SbNF₈ (P1, #1)
functional: r2SCAN+D4
net moment: 0.0 μB per atom